First-principles data

## trigonal Ag$_3$Cu$_2$Al$_3$ (P3m1), neutral $\mathrm{V_{Cu}}$ defect (next to 3 Al and 9 Cu), 32-atom host supercell
DFT (r2SCAN) results
average nearest-neighbor outward relaxation at the defect site: -0.050 Å
maximum displacement of a host atom from its unrelaxed position: 0.128 Å